First-principles data

r²SCAN+rVV10 run on Al(NMe2)3 adsorbed on bare Mo(110), molecular adsorption, coverage 0.89 nm⁻² finished: shortest bond from adsorbate Al to surface Mo = 2.65 Å, shortest bond from adsorbate N to surface Mo = 2.37 Å, largest change in Al-N bond length on adsorption = 0.144 Å, largest change in C-N bond length on adsorption = 0.024 Å, largest change in C-H bond length on adsorption = 0.010 Å